DFT results

SbTe5 in P2/m / PBEsol / density of states within about 0.2 eV of the Fermi energy 0.495 states/eV per atom
V5Mo2 in #139, fixed Ta5Mo2 cell / HSE06 / density of states within about 0.2 eV of the Fermi energy 1.351 states/eV per atom
VNb2Mo5 in #139 / PBEsol / density of states within about 0.2 eV of the Fermi energy 0.516 states/eV per atom / G_H 99.45 GPa / Hill Young's modulus E_H 263.1 GPa / c11 439.3 GPa / c12 151.3 GPa / c13 152.7 GPa
HfCrAg in #129, fixed HfNbAg cell / WC / density of states within about 0.2 eV of the Fermi energy 0.851 states/eV per atom
Lu2Rh3Ge in #166 / OFR2 / density of states within about 0.2 eV of the Fermi energy 0.566 states/eV per atom
hexagonal HfB2, uniaxial [11-20] strain of +3% / WC / density of states within about 0.2 eV of the Fermi energy 0.100 states/eV per atom
Ca2RuN2 in #139 / LDA (remark: doubtful) / density of states within about 0.2 eV of the Fermi energy 0.546 states/eV per atom
Zr2Cu3In2 in R-3m, on the lattice of Zr2Ir3In2 / r²SCAN / density of states within about 0.2 eV of the Fermi energy 0.634 states/eV per atom
FePdAl2 in #123 / mBEEF / density of states within about 0.2 eV of the Fermi energy 0.228 states/eV per atom / mean Fermi speed 6.156 10⁵ m/s
Pb2Ge3C in #8, under 6 GPa / PBEsol / density of states within about 0.2 eV of the Fermi energy 0.124 states/eV per atom
MgPtPd2 in P4/mmm / rVV10 / density of states within about 0.2 eV of the Fermi energy 1.048 states/eV per atom / mean Fermi speed 3.525 10⁵ m/s
inverse perovskite La3InO / HSE06 / density of states within about 0.2 eV of the Fermi energy 0.481 states/eV per atom
Nb2Ru5Ir in #38, fixed V2Ru5Ir cell / HSEsol / density of states within about 0.2 eV of the Fermi energy 0.737 states/eV per atom
Ba2Y2LiAg3 in #107, uniaxial [001] strain of -1% / LDA / density of states within about 0.2 eV of the Fermi energy 0.825 states/eV per atom / total energy per atom referenced to zero strain 0.345 meV per atom / σ_uniaxial (tensile > 0) -0.484 GPa
AuPd4 in I4/mmm / LDA / density of states within about 0.2 eV of the Fermi energy 1.275 states/eV per atom
Ti3Zn in I4/mmm / r²SCAN / density of states within about 0.2 eV of the Fermi energy 0.965 states/eV per atom / mean Fermi speed 2.114 10⁵ m/s / free-carrier plasma energy averaged over all directions 2.912 eV / Drude plasma frequency for light polarized in the basal plane 2.939 eV / c-axis unscreened plasma energy 2.857 eV / directionally averaged resistivity–mean free path product 15.45 10⁻¹⁶ Ω m²
Ti2TaCu3 in P2/m / LDA / density of states within about 0.2 eV of the Fermi energy 1.039 states/eV per atom
Nb2Pd in #140, (001) plane strained biaxially by -1.6% / LDA (VWN) / density of states within about 0.2 eV of the Fermi energy 1.141 states/eV per atom
L12 MnPt3 / HSE12s / density of states within about 0.2 eV of the Fermi energy 0.447 states/eV per atom / spin polarization near the Fermi level 7.60 % / largest atomic spin magnetic moment 4.468 μB [measured: ordered moment = 3.64 μB (Cu3Au type, for Mn, ordered state)]
HfSi2 in #180 / rMS-RPBEl / density of states within about 0.2 eV of the Fermi energy 0.346 states/eV per atom
La2TiNbGe2 in #115, fixed Y2TiNbGe2 cell / HSE06 / density of states within about 0.2 eV of the Fermi energy 0.634 states/eV per atom
TaB in #63, uniaxial [001] strain of +1.5% / LDA / density of states within about 0.2 eV of the Fermi energy 0.210 states/eV per atom / mean Fermi speed 6.449 10⁵ m/s
Sn3Se4Te2 in #156, under 1 GPa / rVV10 (remark: doubtful: it relaxed to a cell whose proportions differ from the given one's by over 8%) / density of states within about 0.2 eV of the Fermi energy 0.491 states/eV per atom
A15 Cr3Pt in Pm-3n, at 1.5 GPa / PBEsol / density of states within about 0.2 eV of the Fermi energy 1.463 states/eV per atom
BaSi2 in #191, uniaxial [11-20] strain of +1% / LDA / density of states within about 0.2 eV of the Fermi energy 0.557 states/eV per atom / mean Fermi speed 5.504 10⁵ m/s / total energy per atom referenced to zero strain -0.068 meV per atom / σ_uniaxial (tensile > 0) 0.093 GPa
Sc2Co3Ga in R-3m, at 2.5 GPa / PBEsol / density of states within about 0.2 eV of the Fermi energy 1.193 states/eV per atom
NbPdAl in I4mm / AM05 / density of states within about 0.2 eV of the Fermi energy 0.335 states/eV per atom / mean Fermi speed 5.098 10⁵ m/s
TaRuRhNi in #47 / SCAN / density of states within about 0.2 eV of the Fermi energy 0.687 states/eV per atom / mean Fermi speed 3.843 10⁵ m/s
Heusler MnFe2Si, +1.5% uniaxial deformation along [001], cell otherwise fixed / MS0 / density of states within about 0.2 eV of the Fermi energy 0.404 states/eV per atom / mean Fermi speed 2.001 10⁵ m/s / spin polarization near the Fermi level 100 % / largest atomic spin magnetic moment 2.532 μB / total energy per atom referenced to zero strain -18.83 meV per atom / σ_uniaxial (tensile > 0) -2.685 GPa
TiSnS3Se in Pm / OFR2 / density of states within about 0.2 eV of the Fermi energy 0.245 states/eV per atom
epsilon-Ti2N / PBEsol / density of states within about 0.2 eV of the Fermi energy 0.476 states/eV per atom / free-carrier plasma energy averaged over all directions 3.908 eV / Drude plasma frequency for light polarized in the basal plane 3.174 eV / c-axis unscreened plasma energy 5.066 eV / directionally averaged resistivity–mean free path product 12.63 10⁻¹⁶ Ω m² / basal-plane ρλ 19.47 10⁻¹⁶ Ω m²
ZnGaSn in #69 / BEEF-vdW / density of states within about 0.2 eV of the Fermi energy 0.419 states/eV per atom